Computed values

1. porous organosilicate glass (SiCOH) with two methyl groups to three Si (modelled as Si27C18O45H54), reaction Si-O + HF → Si-F + H-O of one molecule with one Si-O bond, at one 1.62 Å bond picked as typical, with the attacked Si bonded to 3 O and 1 C, and the leaving O to 2 Si at an angle of 139° to the bond: rev-vdW-DF2 on r2SCAN+rVV10 geometries (remark: not checked against measurements; the glass is a bond-switching model) energy of the pre-reaction complex relative to the gas-phase molecule and the bare glass -0.46 eV